Simulation summary

formula & system & method & remark & permeation energy barrier ΔE_perm (top of the easiest pathway through the glass, with the free gas as zero) [eV] & bottleneck energy of the easiest diffusion path through the glass, relative to the most stable site [eV] \\
\hline
H-free amorphous silicon oxycarbide with 9 at.% C (Si42C10O64 model) & one Kr atom, closest guest–host pair Kr···O at 2.62 Å, in one cell's bottleneck, bounded by a ring of 10 Si, 1 C and 9 O and centred 2.31 Å from the nearest atom of the glass without the guest & rev-vdW-DF2 on r2SCAN+rVV10 geometries & not checked against measurements; the glass is a bond-switching model & 1.50 & 1.84 \\
normal-density amorphous SiO2 generated by bond switching & one Ne atom, at one cell's limiting aperture, a ring window of 7 Si and 7 O atoms, centered 2.41 Å from the closest atom of the undeformed glass, nearest contact Ne–O 2.49 Å & PBE0-D3(BJ) on r2SCAN+rVV10 geometries & the same calculation in r2SCAN+rVV10 missed its lab check on average over such films; the glass is a bond-switching model & 0.22 & 0.32 \\